amorphous phase of In-Ga-Zn-O with 3:2:1 cation stoichiometry, O atom (bonded to 4 In; 3.27 Å from the defect) at interstitial H (charge +1; as a hydroxyl; nearest metals Ga at 2.4 Å, In at 2.5 Å, In at 2.8 Å, In at 2.9 Å and In at 3.0 Å) by LAK on r²SCAN geometries (remark: such values missed their lab check; a learned potential made the glass) → quadrupole coupling C_Q of ¹⁷O 2.59 MHz
indium gallium oxide (amorphous, 1 In per 5 Ga), O atom (bonded to 3 Ga; 2.88 Å from the defect) at an O vacancy holding two H (charge 0; as two H on metals; the missing O was bonded to 1 In and 2 Ga; nearest metals Ga at 2.0 Å, In at 2.0 Å, Ga at 2.4 Å, Ga at 3.0 Å and Ga at 3.2 Å) by HSE06 on r²SCAN geometries (remark: such values missed their lab check; a learned potential made the glass) → quadrupole coupling C_Q of ¹⁷O 4.09 MHz
indium gallium oxide (amorphous, 1 In per 1 Ga), O atom (bonded to 1 In and 2 Ga; 3.62 Å from the defect) at an O vacancy with one H 3.3 Å away (charge -1; as H on metal; the missing O was bonded to 1 In and 2 Ga; the metals nearest to the vacant site are In at 1.5 Å, Ga at 1.7 Å, Ga at 2.7 Å, Ga at 3.5 Å and In at 3.7 Å) by r2SCAN meta-GGA (remark: such values missed their lab check; a learned potential made the glass; metals trap two of the electrons, and in HSE06 such forms are almost never as stable as charge +1) → quadrupole coupling C_Q of ¹⁷O 5.54 MHz, field-gradient asymmetry η 0.08
amorphous phase of In-Ga-Zn-O with 1:1:4 cation stoichiometry, O atom (bonded to 1 In and 3 Zn at 1.97 to 2.26 Å), quenched sample no. 5, free of defects by r²SCAN with semicore states (remark: such values missed their lab check; a learned potential made the glass) → quadrupole coupling C_Q of ¹⁷O 2.66 MHz
gallium zinc oxide (amorphous, 5 Ga per 1 Zn), O atom (bonded to 3 Ga; 3.81 Å from the defect) at interstitial H (charge -1; as a hydroxyl; nearest metals Ga at 2.4 Å, Ga at 2.5 Å, Ga at 2.9 Å, Ga at 3.0 Å and Ga at 3.2 Å) by LAK on r²SCAN geometries (remark: such values missed their lab check; a learned potential made the glass; metals trap two of the electrons; includes a lasting rearrangement of the glass) → quadrupole coupling C_Q of ¹⁷O 4.63 MHz
indium gallium oxide (amorphous, 1 In per 2 Ga), O atom (bonded to 3 Ga at 1.88 to 1.96 Å), quenched sample no. 5, free of defects by r²SCAN with semicore states (remark: such values missed their lab check; a learned potential made the glass) → quadrupole coupling C_Q of ¹⁷O 4.58 MHz
indium zinc oxide (amorphous, 1 In per 1 Zn), O atom (bonded to 1 In and 2 Zn; 2.76 Å from the defect) at interstitial H (charge -1; as H on metal; nearest metals In at 1.8 Å, In at 2.7 Å, Zn at 2.9 Å, In at 2.9 Å and Zn at 3.5 Å) by r2SCAN meta-GGA (remark: such values missed their lab check; a learned potential made the glass; the structure isn't a minimum in HSE06; usually not the lowest form at this charge) → quadrupole coupling C_Q of ¹⁷O 3.82 MHz, field-gradient asymmetry η 0.76
amorphous In-Ga-Zn oxide (In:Ga:Zn = 1:3:6), O atom (neighbours Ga at 1.87 Å (which has 5 O), Zn at 1.87 Å (4 O), Zn at 2.00 Å (5 O); 3.89 Å from the defect) at an O vacancy holding one H (charge -1; as H on metal; the missing O was bonded to 1 In, 1 Ga and 2 Zn; nearest metals Zn at 1.5 Å, Ga at 1.7 Å, Zn at 2.0 Å, In at 2.6 Å and Ga at 3.5 Å) by r2SCAN meta-GGA (remark: such values missed their lab check; a learned potential made the glass; metals trap two of the electrons, and in HSE06 such forms are almost never as stable as charge +1) → quadrupole coupling C_Q of ¹⁷O 5.80 MHz, field-gradient asymmetry η 0.45
indium zinc oxide (amorphous, 1 In per 3 Zn), O atom (bonded to 3 In and 2 Zn; 3.06 Å from the defect) at an O vacancy holding one H (charge -1; as H on metal; the missing O was bonded to 1 In and 3 Zn; nearest metals Zn at 1.9 Å, Zn at 2.1 Å, Zn at 2.1 Å, In at 2.2 Å and Zn at 3.1 Å) by r2SCAN meta-GGA (remark: such values missed their lab check; a learned potential made the glass; it may ionize in a larger cell; metals trap two of the electrons, and in HSE06 such forms are almost never as stable as charge +1) → quadrupole coupling C_Q of ¹⁷O 1.77 MHz, field-gradient asymmetry η 0.22
amorphous phase of In-Ga-Zn-O with 2:3:1 cation stoichiometry, O atom (bonded to 1 In and 2 Ga; 3.58 Å from the defect) at interstitial H (charge -1; as H on metal; nearest metals Ga at 1.6 Å, Ga at 2.3 Å, Ga at 2.5 Å, Ga at 2.7 Å and Ga at 3.0 Å) by r2SCAN meta-GGA (remark: such values missed their lab check; a learned potential made the glass; usually not the lowest form at this charge) → quadrupole coupling C_Q of ¹⁷O 5.22 MHz, field-gradient asymmetry η 0.61
amorphous In-Ga-Zn oxide (In:Ga:Zn = 1:4:1), O atom (bonded to 3 Ga; 3.67 Å from the defect) at interstitial H (charge +1; as a hydroxyl; nearest metals Ga at 2.4 Å, In at 2.8 Å, Ga at 2.8 Å, Ga at 3.0 Å and In at 3.1 Å) by HSE06 on r²SCAN geometries (remark: such values missed their lab check; a learned potential made the glass) → quadrupole coupling C_Q of ¹⁷O 4.52 MHz
amorphous-phase Ga2O3, O atom (bonded to 3 Ga at 1.80 to 2.10 Å), quenched sample no. 6, free of defects by r²SCAN with semicore states (remark: such values missed their lab check; a learned potential made the glass) → quadrupole coupling C_Q of ¹⁷O 4.96 MHz
amorphous-phase InGaZnO4, O atom (bonded to 2 In and 1 Zn; 3.66 Å from the defect) at an O vacancy with one H 2.3 Å away (charge -1; as H on metal; the missing O was bonded to 3 In and 1 Ga; the metals nearest to the vacant site are In at 1.9 Å, In at 1.9 Å, Ga at 2.1 Å, In at 2.6 Å and Ga at 3.6 Å) by LAK on r²SCAN geometries (remark: such values missed their lab check; a learned potential made the glass; it may ionize in a larger cell; metals trap two of the electrons, and in HSE06 such forms are almost never as stable as charge +1) → quadrupole coupling C_Q of ¹⁷O 3.46 MHz
amorphous Ga-Zn oxide (Ga:Zn = 2:1), O atom (bonded to 2 Ga and 2 Zn; 3.30 Å from the defect) at interstitial H (charge +1; as a hydroxyl; nearest metals Ga at 2.4 Å, Ga at 2.5 Å, Zn at 2.5 Å, Ga at 2.6 Å and Ga at 3.4 Å) by HSE06 on r²SCAN geometries (remark: such values missed their lab check; a learned potential made the glass; includes a lasting rearrangement of the glass) → quadrupole coupling C_Q of ¹⁷O 3.30 MHz
amorphous In-Zn oxide (In:Zn = 1:2), O atom (bonded to 1 In and 3 Zn; 2.95 Å from the defect) at an O vacancy holding one H (charge +1; as H on metal; the missing O was bonded to 2 In and 1 Zn; nearest metals Zn at 1.8 Å, In at 2.0 Å, In at 2.3 Å, In at 3.2 Å and Zn at 3.5 Å) by r2SCAN meta-GGA (remark: such values missed their lab check; a learned potential made the glass) → quadrupole coupling C_Q of ¹⁷O 2.75 MHz, field-gradient asymmetry η 0.83
indium zinc oxide (amorphous, 1 In per 5 Zn), O atom (bonded to 1 In and 3 Zn at 1.93 to 2.18 Å), quenched sample no. 3, free of defects by r²SCAN with semicore states (remark: such values missed their lab check; a learned potential made the glass) → quadrupole coupling C_Q of ¹⁷O -4.61 MHz
indium zinc oxide (amorphous, 5 In per 1 Zn), O atom (bonded to 2 In and 1 Zn; to 3 In and 1 Zn without the defect; 3.50 Å from the defect) at an O vacancy holding one H (charge +1; as H on metal; the missing O was bonded to 4 In; nearest metals In at 2.0 Å, In at 2.4 Å, In at 2.5 Å, In at 2.7 Å and Zn at 3.1 Å) by HSE06 on r²SCAN geometries (remark: such values missed their lab check; a learned potential made the glass; the sign means little, as η is near 1) → quadrupole coupling C_Q of ¹⁷O 3.76 MHz
indium gallium oxide (amorphous, 2 In per 1 Ga), O atom (bonded to 2 In and 1 Ga; 3.02 Å from the defect) at an O vacancy holding one H (charge -1; as H on metal; the missing O was bonded to 2 In and 1 Ga; nearest metals In at 1.9 Å, In at 2.0 Å, Ga at 2.8 Å, In at 3.4 Å and In at 3.4 Å) by HSE06 on r²SCAN geometries (remark: such values missed their lab check; a learned potential made the glass; it may ionize in a larger cell; metals trap two of the electrons, and in HSE06 such forms are almost never as stable as charge +1; includes a lasting rearrangement of the glass) → quadrupole coupling C_Q of ¹⁷O 3.42 MHz
gallium zinc oxide (amorphous, 1 Ga per 5 Zn), O atom (bonded to 4 Zn at 1.93 to 2.03 Å), quenched sample no. 4, free of defects by LAK on r²SCAN geometries (remark: such values missed their lab check; a learned potential made the glass; the sign means little, as η is near 1) → quadrupole coupling C_Q of ¹⁷O 1.80 MHz
indium zinc oxide (amorphous, 2 In per 1 Zn), O atom (bonded to 3 In and 1 Zn; 2.74 Å from the defect) at an O vacancy with one H 2.5 Å away (charge -1; as H on metal; the missing O was bonded to 4 In; the metals nearest to the vacant site are In at 1.6 Å, In at 1.9 Å, In at 2.4 Å, In at 2.6 Å and Zn at 3.6 Å) by r2SCAN meta-GGA (remark: such values missed their lab check; a learned potential made the glass; it may ionize in a larger cell; metals trap two of the electrons, and in HSE06 such forms are almost never as stable as charge +1) → quadrupole coupling C_Q of ¹⁷O -3.05 MHz, field-gradient asymmetry η 0.64
amorphous phase of In-Ga-Zn-O with 2:1:3 cation stoichiometry, O atom (bonded to 1 In, 1 Ga and 2 Zn; 2.90 Å from the defect) at interstitial H (charge -1; as H on metal; nearest metals Zn at 1.7 Å, In at 1.9 Å, Zn at 2.9 Å, Zn at 3.4 Å and Ga at 3.5 Å) by LAK on r²SCAN geometries (remark: such values missed their lab check; a learned potential made the glass; usually not the lowest form at this charge; includes a lasting rearrangement of the glass) → quadrupole coupling C_Q of ¹⁷O -1.89 MHz
amorphous phase of In-Ga-Zn-O with 10:1:1 cation stoichiometry, O atom (bonded to 4 In; 3.98 Å from the defect) at interstitial H (charge -1; as H on metal; nearest metals Zn at 1.8 Å, In at 1.9 Å, In at 2.9 Å, In at 3.3 Å and In at 3.4 Å) by LAK on r²SCAN geometries (remark: such values missed their lab check; a learned potential made the glass; the structure isn't a minimum in HSE06; usually not the lowest form at this charge; the sign means little, as η is near 1) → quadrupole coupling C_Q of ¹⁷O -1.54 MHz
amorphous phase of In-Ga-Zn-O with 4:1:1 cation stoichiometry, O atom (bonded to 3 In; 2.49 Å from the defect) at interstitial H (charge +1; as a hydroxyl; nearest metals In at 2.6 Å, In at 2.7 Å, In at 2.7 Å, In at 3.0 Å and In at 3.1 Å) by HSE06 on r²SCAN geometries (remark: such values missed their lab check; a learned potential made the glass) → quadrupole coupling C_Q of ¹⁷O 5.84 MHz
gallium zinc oxide (amorphous, 1 Ga per 1 Zn), O atom (bonded to 2 Ga and 1 Zn; 2.85 Å from the defect) at interstitial H (charge -1; as a hydroxyl; nearest metals Zn at 2.3 Å, Zn at 2.5 Å, Zn at 2.6 Å, Zn at 2.6 Å and Ga at 2.8 Å) by HSE06 on r²SCAN geometries (remark: such values missed their lab check; a learned potential made the glass; metals trap two of the electrons) → quadrupole coupling C_Q of ¹⁷O 6.07 MHz
amorphous phase of In-Ga-Zn-O with 2:1:2 cation stoichiometry, O atom (bonded to 1 In and 2 Zn; 3.58 Å from the defect) at an O vacancy holding one H (charge +1; as H on metal; the missing O was bonded to 2 In and 1 Zn; nearest metals In at 2.1 Å, Zn at 2.5 Å, Zn at 2.6 Å, In at 2.7 Å and Zn at 3.2 Å) by LAK on r²SCAN geometries (remark: such values missed their lab check; a learned potential made the glass) → quadrupole coupling C_Q of ¹⁷O -4.19 MHz